We ran r2SCAN+rVV10 on an m-ZrO$_{2}$ (111) slab in vacuum (P21/c, 6 cation layers) (clean surfaces, 2 La substituting for Zr and 1 O vacancy per 49 Å² cell, dopants in the surface cation layer) (remark: this method missed its lab check) and found that its segregation energy relative to the film center (negative if favorable) is -1.478 eV per La.